We ran DFT-PBEsol on the (110) tetragonal CrTiZrN3 surface (I4mm, #107) (8.7 Å thick film) and found that its average DOS within approximately ±0.2 eV of the Fermi level is 0.282 states/eV per atom, its degree of spin polarisation around EF is -16.15 % and its largest single-site spin moment (m_max) is 2.688 μ_B.
When tetragonal IrRh2Co5 (I4/mmm, #139) is calculated with MACE-MPA-0 (machine-learned potential), the formation enthalpy is 0.06 eV atom⁻¹.